Calculated properties

CuSn4 (Ccce) / PET-OMat-S (machine-learned potential) / Voigt–Reuss–Hill shear modulus: 15.05 GPa / VRH-averaged elastic modulus E: 40.61 GPa / Poisson's ratio from the Hill-averaged bulk and shear moduli: 0.349 / longitudinal sound velocity vl (polycrystalline): 3.014 km/s / transverse sound velocity vt of the polycrystalline aggregate: 1.451 km/s / elastic Debye temperature θD: 166.1 K
WTiC2 (R-3m), (11-20) facet, 9.1 Å thick / PBEsol / surface formation energy: 3.30 J m⁻²